MgLaCu2Ge2 [P-3m1] by DFT (PBEsol) -> bulk modulus B0 92 GPa
Pt2CuGa [I4/mmm] by PET-OMAD-S (machine-learned potential) -> bulk modulus B0 199 GPa
Ti3MoC3N [R3m] by DFT (PBEsol) -> bulk modulus B0 299 GPa
TiPdAuIn [F-43m] by PET-OMat-S (machine-learned potential) -> bulk modulus B0 129 GPa
ordered TiCuIn0.5Ga0.5 [P-6m2] by PET-OMAD-S (machine-learned potential) -> bulk modulus B0 117 GPa
MnCo4InGa2 [Pmmm] by DFT (PBEsol) -> bulk modulus B0 185 GPa
PtCuGa [P63/mmc] by DFT (PBEsol) -> bulk modulus B0 192 GPa
ScIn2N3 [Imm2] by PET-OMAD-S (machine-learned potential) -> bulk modulus B0 134 GPa
LiCo2Ge [Fm-3m] by DFT (PBEsol) -> bulk modulus B0 174 GPa
Ra2YMoO6 [Fm-3m] by GAM -> bulk modulus B0 127 GPa
SnPbW2S8 [P1] by rVV10 -> bulk modulus B0 29 GPa
LiMgIrSn [F-43m] by HISS -> bulk modulus B0 118 GPa
LuInGa [P-6m2] by PET-MAD-S 1.6 (machine-learned potential) -> bulk modulus B0 65 GPa
InB2P2Sb [P3m1] by HSE06 hybrid DFT -> bulk modulus B0 98 GPa
YAu2Zn3 [P6/mmm] by DFT (PBEsol) -> bulk modulus B0 116 GPa
Ta2Mo3 [I4/mmm] by DFT (PBEsol) -> bulk modulus B0 254 GPa